| Formula | System | Method | Remark | CTL (+2/0) depth from the CBM, most stable site at each charge [eV] |
|---|---|---|---|---|
| vacant O site in low-density amorphous InGaZnO$_4$ (mass density 5.24 g/cm³) | realization no. 2 of the 168-atom cell | r2SCAN | a learned potential made the glass; not checked against measurements; the RPA puts such levels lower in energy | -0.16 |